{"compound": "X2-YSO", "space_group": "No. 15", "method": "r²SCAN", "self-trapping energy for holes [eV]": 0.977, "hole polaron level above the VBM [eV]": 2.51}
{"compound": "Cu2ZnSiS4", "space_group": "Pc", "method": "r²SCAN", "remark": "no self-trapped carrier was found", "self-trapping energy for holes [eV]": 0.00}
{"compound": "ordered CdGe0.5Si0.5P2", "space_group": "No. 82", "method": "r²SCAN", "remark": "no self-trapped carrier was found", "self-trapping energy for holes [eV]": 0.00}
{"compound": "Ti2ON2", "space_group": "No. 1", "method": "r²SCAN", "remark": "no self-trapped carrier was found", "self-trapping energy for holes [eV]": 0.00}